DFT results

Q: What does HSE give for GaO$_8$V$_3$ (#8)?
A: The largest atomic magnetic moment is 0.70 Bohr magnetons, the spontaneous magnetization is 0.00 T and the energetic preference for ferromagnetism over the lowest-lying alternative ordering is -19 meV per magnetic atom.

Q: What does r2SCAN+rVV10 give for S$_5$Sn$_2$Tl$_2$ (10-1) (#15)?
A: The γ$_{surf}$ is 0.36 J m⁻².

Q: What does HSE give for orthorhombic vanadium(III) orthophosphate (#63)?
A: The calculated energy gap is 3.18 eV.

Task: estimate the r²SCAN result for the (010) surface of HoCoAl2 (Cmcm) (no spin).
Answer: γ$_{surf}$ 1.29 J m⁻²

Task: estimate the r2SCAN+U result for AsNiO$_3$ (#14).
Answer: mass density 5.03 g cm⁻³ and decomposition energy (negative if stable) 145 meV/atom

Task: estimate the r²SCAN result for Cs$_4$F$_{12}$Hg$_3$K (110) (#229).
Answer: γ$_{surf}$ 0.34 J m⁻²

Task: estimate the r2SCAN+rVV10 result for palladium phosphide sulfide (100) (#60).
Answer: γ$_{surf}$ 0.24 J m⁻²

Q: What does r²SCAN give for CoH$_3$K (#194)?
A: The ΔH$_f$ is -0.23 eV/atom.

Q: What does r2SCAN+rVV10 give for MnSn$_4$ (#139) (no spin)?
A: The ΔH$_f$ is 0.21 eV/atom.

Q: What does HSE06 fit to orders, Monte Carlo give for F$_8$Li$_2$Ni$_3$ (#212) (couplings: orders-hse06, transition: Curie, tesla: 5)?
A: The HSE06 Curie temperature by total-energy mapping is 4 K.

Q: What does HSE give for Mg2ZnP2 (P3m1)?
A: The calculated minimum direct energy gap is 2.21 eV.

Q: What does r2SCAN+U give for mullite-type Bi$_2$Fe$_4$O$_9$?
A: The mass density is 6.35 g cm⁻³ and the decomposition energy (negative if stable) is 0 meV/atom.
In experiments on Bi2Fe4O9 (Pbam), the density is 6.51 g/cm³ (orthorhombic, ceramic).

Q: What does r²SCAN give for strontium magnesium diphosphate (#14)?
A: The K$_0$ is 68 GPa.

Task: estimate the r²SCAN result for Sr4NdMn5O15 (C2/m).
Answer: K$_0$ 190 GPa

Q: What does r2SCAN+rVV10 give for CdHg$_2$S$_3$ (#36)?
A: The magnetic moment is 0.00 μB/atom.

Q: What does r²SCAN give for BGGSe (010) (#1)?
A: The γ$_{surf}$ is 0.35 J m⁻².

Q: What does G₀W₀@r2SCAN, before the exciton give for C$_{16}$H$_{10}$N$_2$ (#14)?
A: The one-shot GW bandgap before subtracting the exciton binding energy is 3.63 eV.

Q: What does r2SCAN+U+rVV10 give for SrCuZn(PO4)2 (P-1)?
A: The K$_0$ is 100 GPa.

Q: What does spin-polarised G₀W₀@HSE06 give for F$_8$Li$_2$Mn$_3$ (#2)?
A: The height of the lowest empty d state above the conduction band bottom from one-shot GW on top of HSE06 is 2.53 eV.

Q: What does r²SCAN give for BMgO$_3$Rb (#198)?
A: The modulus of elasticity in shear is 27 GPa and the modulus of elasticity is 71 GPa.

Task: estimate the the RPA on formation and cohesion (on r2SCAN's orbitals) result for NSnTi$_2$ (#194) (remark: from hcp Ti and white Sn).
Answer: RPA-calculated E$_{form}$ -1.109 eV/atom

Task: estimate the r²SCAN result for AsGaNi$_5$ (100) (#123) (no spin).
Answer: γ$_{surf}$ 1.89 J m⁻²

Q: What does r²SCAN give for RhY$_3$ (011) (#62)?
A: The γ$_{surf}$ is 1.13 J m⁻².

Task: estimate the HSE result for CuSe$_7$SnY$_3$ (#173).
Answer: calculated minimum direct energy gap 1.93 eV